DFT results

formula & space group & system & theory & remark & result & experimental value \\
\hline
gadolinium copper antimonide (Gd$_{3}$Cu$_{3}$Sb$_{4}$) & No. 220 & - & DFT-r2SCAN & the magnetic order is undecided & largest local moment 7.06 μB; saturation magnetic polarisation J$_{s}$ 0.37 T; energy gain of the FM state over the most stable alternative spin configuration -8 meV per magnetic atom & - \\
ordered CdSn$_{0.5}$Si$_{0.5}$N$_{2}$ & No. 31 & - & DFT-r2SCAN & - & density 6.53 g/cm^3; energy relative to competing phases 118 meV atom⁻¹; cohesive energy 3.91 eV/atom & - \\
As1 In1 Te3 & No. 8 & non-spin-polarized & r²SCAN+rVV10 & - & density 6.22 g/cm^3; cohesive energy 2.80 eV/atom & - \\
Ag3Mo3O9(AsO4) & P-1 & (011) surface & DFT-r2SCAN & - & specific surface energy 0.38 J m-2 & - \\
α-Fe2O3 & R-3c & - & r²SCAN+U, with HSE06's ε∞ & - & static dielectric constant ε$_{0}$ 21.3 & static permittivity 25 (α, 298 K) \\
B1 Cu1 Hg2 S4 & No. 121 & - & DFT-HSE06 & - & calculated bandgap 1.40 eV & - \\
intermetallic Ta$_{7}$Mo$_{5}$ & No. 123 & - & DFT-r2SCAN & - & heat of formation -0.18 eV/atom & - \\
In2 S3 Se1 Zn1 & No. 10 & - & DFT-r2SCAN & - & K$_{0}$ 33 GPa & - \\